- CuNiRu2 (110) in P4/mmm, no. 123, 5.4 Å film: HSE06 hybrid DFT (remark: doubtful: it includes the strain energy of another functional's geometry) surface energy per unit area 2.63 J/m2
- Rb2VCl3F in Immm, (100) surface, 10.5 Å film: r2SCAN+D3(BJ)-ATM (remark: not the ground state) surface energy per unit area 0.42 J/m2
- La2CuAl6Si4 in R-3m, (10-11) surface, 10.8 Å film: WC (remark: doubtful: it includes the strain energy of another functional's geometry) surface energy per unit area 1.29 J/m2
- Sn4Rh3 (10-11) in R-3m, no. 166, 7.0 Å film: DFT (PBEsol) surface energy per unit area 0.97 J/m2